Calculated properties

compound & space group & case & method & remark & result \\
\hline
K adatom on a free-standing GaS monolayer containing a single top-layer S vacancy & - & - & HSE06+rVV10 on r²SCAN+rVV10 geometries & the same calculation in r2SCAN+rVV10 missed its lab check & E_bind at the most favourable binding site, free-atom reference, positive when bound 2.22 eV; energy at the global minimum site vs. adatom on the pristine sheet -1.00 eV \\
w-aluminium nitride & - & V_{N}-V_{Al} pair, charge -1, spin 1/2, about Cs symmetry, nucleus: N with 4 Al at 1.84 to 1.93 Å, 3.13 Å from the atom with the most spin, mean of 2 alike & DD-PBE0 on HSE06 geometries & - & isotropic ¹⁴N hfcc 6.12 MHz; nitrogen-14 anisotropic hyperfine parameter (A∥ − a)/2 1.56 MHz; ¹⁴N quadrupole coupling constant e²qQ/h 0.45 MHz; Voronoi spin population of the atom 0.030 electrons \\
Σ27 (552)[1-10] symmetric tilt grain boundary in fcc Rh & - & - & DFT-r2SCAN & this method missed its lab check & grain boundary energy 1.349 J/m²; Vxs/A 0.28 Å \\
added Ru atom in a-Hf2Si2O5N2 & - & charge state +2, averaged over the lowest-energy site in each cell & DFT-r2SCAN & a learned potential made the glass & net Bader charge of Ru 0.97 e; net spin magnetization 1 μ_B \\
amorphous InGaZnO4 & - & Zn atom (bonded to 4 O; 3.74 Å from the defect) at an O vacancy holding one H (charge +1; as H on metal; the missing O was bonded to 1 In, 1 Ga and 1 Zn; nearest metals Ga at 1.8 Å, Zn at 2.1 Å, In at 2.4 Å, Zn at 3.0 Å and Ga at 3.5 Å) & DFT-r2SCAN & not checked against measurements; a learned potential made the glass; includes a lasting rearrangement of the glass; without the cell's charged background, about 0.2 eV higher per unit of positive charge; with the core hole its sign may differ & Zn 1s binding energy shift in the initial-state approximation, relative to the Zn mean in the pristine film 0.26 eV; initial-state Zn 1s core-level binding energy shift relative to the same atom in the defect-free structure 0.25 eV \\
the reaction CH2NH2* → CH2* + NH2* on Ru(10-11) & - & - & rev-vdW-DF2 & not checked against measurements & reaction energy with each species adsorbed separately -0.70 eV \\
MoSi2 & I4/mmm & free-standing 1.65 nm diameter [110] nanowire, 72 atoms per repeat, as Mo24Si48, 300 K, current along the wire & PBEsol on rescaled r²SCAN geometries & not checked against measurements; the k-mesh may miscount a channel & ballistic conductance Gb with EF shifted by -0.2 eV 6.09 G₀; ballistic conductance Gb with EF shifted by -0.1 eV 5.58 G₀; ballistic conductance Gb with EF shifted by +0.1 eV 6.39 G₀; ballistic conductance Gb with EF shifted by +0.2 eV 8.33 G₀ \\
amorphous multicomponent oxide with In, Ga and Zn cations in a mole ratio of 4:2:3 & - & Zn atom (bonded to 4 O; 3.59 Å from the defect) at interstitial H (charge -1; as a hydroxyl; nearest metals In at 2.3 Å, Zn at 2.5 Å, In at 2.6 Å, Zn at 2.8 Å and In at 2.9 Å) & HSE06 on r²SCAN geometries & such values missed their lab check; a learned potential made the glass; metals trap two of the electrons, and in HSE06 such forms are almost never as stable as charge +1; includes a lasting rearrangement of the glass & ⁶⁷Zn NMR quadrupolar coupling parameter C_Q 17.9 MHz \\
Sn substituting for In in free-standing monolayer InSe & - & - & r²SCAN+rVV10 & - & thermodynamically stable charge state with the Fermi level at mid-gap 1 e \\
HfAl2O5 (amorphous) & - & reaction Al-O + HF → Al-F + H-O of one molecule with one Al-O bond, for one representative 1.74 Å Al–O bond, attacked Al coordinated by 4 O, leaving O by 3 Al, at 111° and 133° to the breaking bond & r²SCAN+rVV10 & this method missed its lab check on reaction energies; a learned potential made the glass; other bonds change too; the search is unsure in glasses with a metal; the molecule splits at another bond first; the attacked bond doesn't fully break & free energy change of the reaction at 25 °C with every gaseous species at 1 bar 0.21 eV; free energy change of the reaction at 400 °C with every gaseous species at 1 bar 0.83 eV; free energy change of the reaction at 900 °C with every gaseous species at 1 bar 1.63 eV \\
amorphous multicomponent oxide with In, Ga and Zn cations in a mole ratio of 2:2:1 & - & hydroxyl's H at interstitial H (charge +1) & LAK on r²SCAN geometries & such values missed their lab check, which had only other elements; a learned potential made the glass; some sites include a lasting rearrangement of the glass & mean abs(C_Q) for ²H over 32 sites 0.231 MHz; min abs(C_Q) for ²H over 32 sites 0.120 MHz; magnitude of the ²H NQCC C_Q, highest of 32 sites 0.299 MHz; ²H C_Q magnitude std. dev. (1σ, 32 sites) 0.044 MHz; size of the quadrupole coupling C_Q of ²H (mean over the 3 sites where its O is bonded to 2 Ga) 0.204 MHz; arithmetic mean of the ²H C_Q magnitudes at the 3 sites where the O carrying the H is bound to 1 Ga and 1 Zn 0.258 MHz \\
added Li atom in a-SnO2 & - & charge state q = +1, electron chemical potential at midgap, average over the cells' most stable sites & DFT-r2SCAN & not checked against measurements; a learned potential made the glass & solution energy referenced to bulk Li -4.39 eV; dissolution energy with respect to a free Li atom -5.97 eV \\
hydroxylated rutile SnO2(110), with 4.7 terminal OH and 4.7 bridging OH per nm² & - & inhibitor layer of butanethiol (bound by BuSH + OH* → C4H9S* + H2O), in-plane cell area 1.29 nm² & optB88-vdW//r²SCAN+rVV10 & r2SCAN+rVV10 missed its lab check on layers' densities and losses; this layer may not form & differential adsorption reaction energy per molecule, 0 → 0.8 molecules/nm² (negative = exothermic) -0.37 eV; differential adsorption reaction energy per molecule, 0.8 → 1.6 molecules/nm² (negative = exothermic) -0.45 eV; differential adsorption reaction energy per molecule, 1.6 → 2.3 molecules/nm² (negative = exothermic) -0.32 eV; differential adsorption reaction energy per molecule, 2.3 → 3.1 molecules/nm² (negative = exothermic) -0.28 eV; differential adsorption reaction energy per molecule, 3.1 → 3.9 molecules/nm² (negative = exothermic) 0.39 eV \\
α-cristobalite SiO2(101) with 4.9 single silanols per nm² & - & C atom (in a molecule with no bond to the surface; bonded to 3 H and N; one of 2 alike) of intact adsorbed SiMe3(NMe2), coverage 0.61 per nm² & PBEsol ΔSCF on r²SCAN+rVV10 geometries & not checked against measurements & C 1s BE shift referenced to C attached to 3 H and one N in TMSDMA vapor 0.00 eV \\
the reaction COH* → CO* + H* on Ir(211) & - & - & rev-vdW-DF2 & this method missed its lab check & transition-state energy relative to the adsorbed reactant 0.42 eV \\
the gas-phase reaction [GaH2I]2 → 2 GaH2I & - & - & a collision-limit estimate on CCSD(T)//PBE0-D3(BJ) & not checked against measurements & log10 of the upper limit to the high-pressure-limit rate constant (s⁻¹) at 200 °C 7.5; log10 of the upper limit to the high-pressure-limit rate constant (s⁻¹) at 300 °C 9.3; log10 of the upper limit to the high-pressure-limit rate constant (s⁻¹) at 400 °C 10.6 \\
monoclinic hafnium(IV) oxide & - & H_{i}-F_{O} pair, charge -1, spin 1/2, on the O site with 3 Hf at a mean 2.08 Å, about C1 symmetry, nucleus: Hf with 7 O at 2.05 to 2.22 Å, 4.08 Å from the atom with the most spin & r²SCAN on HSE06 geometries & this charge is never the stable one & Voronoi spin population of the atom 0.025 electrons \\
gas-phase reaction Pt(acac)2 → Pt(acac) + acac & - & acac: acetylacetonato & r²SCAN-D4//PBE0-D3(BJ) & not checked against measurements & BDE at 298 K 476.9 kJ/mol \\
splitting of surface-bound NH into adsorbed hydrogen and nitrogen atoms on Si-terminated tetragonal WSi2(112) & - & - & optB88-vdW//rev-vdW-DF2 & the same calculation in rev-vdW-DF2 missed its lab check; the surface itself rearranges & transition-state energy relative to the adsorbed reactant 1.31 eV \\
bare Cu(111) surface & - & ordered monolayer of the carboxylic acid C13H26O2 (R-COOH → RCOO* + ½ H2, R = dodecyl), areal density 3.64 nm⁻², 1-molecule supercell & rev-vdW-DF2 & this kind of calculation missed its lab check; such changes were mostly too negative & ΔΦ -0.95 eV \\
CHF3 on fluorinated monoclinic ZrO2(-111) with 18.0 F/nm² & - & molecularly adsorbed at 0.75 per nm² & rev-vdW-DF2//r²SCAN+rVV10 & not checked against measurements; the surface is metastable, as it has a lower form & adsorption energy E_ads (negative = exothermic) -0.25 eV \\
CF2⁻ formation by electron attachment to gas-phase CHF2 with loss of a neutral hydrogen atom & - & - & ωB97M-V//ωB97X-D3(BJ) & not checked against measurements & thermodynamic threshold energy at 0 K 2.46 eV \\
process H2O + SiH3(NHSiH3) → SiH3(NH2) + SiH3(OH) in the aqueous phase & - & 1 mol dm⁻³ in pure water, undissociated forms, no explicit solvent & ωB97M-V/C-PCM//B3LYP-D4 & checked against only a few measurements & free-energy change ΔG from reactants to products at 25 °C -34.2 kJ/mol \\
4H-SiC & P63mc & Al on Si's site, 4H polytype, hexagonal (h) Si site, charge -1, no free-carrier scattering, 1e20 defects/cm³, averaged over directions & r²SCAN + T-matrix and Boltzmann transport & this method missed its lab check on dopants that give free carriers; the defect's scattering is probably a little low & lattice thermal conductivity at room temperature with defect scattering from force-constant changes only 381 W/(m·K) \\